DFT results

compound & symmetry & theory & formation energy [eV atom⁻¹] \\
\hline
cubic Ti7CrC8 & #225 & r²SCAN & -0.8 \\
BaNiC & C2/m & r²SCAN & 0.0 \\
monoclinic Mg2CrTiN4 & #12 & r²SCAN & -1.2 \\
monoclinic Mo6AgC & #8 & r²SCAN & 0.0 \\
CoBi3 & P21/c & r2SCAN+rVV10 & 0.1 \\
monoclinic Sn2GeO4 & #13 & r2SCAN+rVV10 & -1.6 \\
monoclinic Ba2Mn2O5 & #5 & HSE06 & -2.3 \\
trigonal ScC3Bi4 & #143 & r2SCAN+rVV10 & -0.2 \\
orthorhombic Ca2MoCu & #63 & r²SCAN & 0.0 \\
B2 PdBe & #221 & r²SCAN & -0.6 \\
rhombohedral Ti4CrMnInAl & #160 & r²SCAN & -0.3 \\
orthorhombic NiSnSb2S6 & #58 & r2SCAN+rVV10 & -0.3 \\